First-principles data

With DD-PBE0 on HSE06 geometries, we obtain for the point defect v_Zr in m-zirconia (charge -3, spin 1/2, about C1 symmetry, nucleus: Zr with 7 O at 2.04 to 2.29 Å, 2.06 Å from the atom with the most spin) (remark: this charge is never the stable one; the isotropic part is numerically unsure by about 3 MHz; the isotropic part lacks core polarization) a ⁹¹Zr Fermi contact term A_iso of 10.7 MHz.

Calculations on the (Oᵢ–Hᵢ) defect complex in monoclinic ordered Hf₀.₅Zr₀.₅O₂ in #7 (polar orthorhombic phase, Hf and Zr in alternate (001) planes, charge 0, spin 1/2, about C1 symmetry, nucleus: Zr with 7 O at 2.10 to 2.24 Å, 3.6 Å from the atom with the most spin) with r2SCAN on HSE06 geometries (remark: this charge is never the stable one; the isotropic part is numerically unsure by about 3 MHz; the isotropic part lacks core polarization; in a test radical the isotropic part was over 25% off the all-electron value) yield a ⁹¹Zr Fermi contact term A_iso of 7.43 MHz.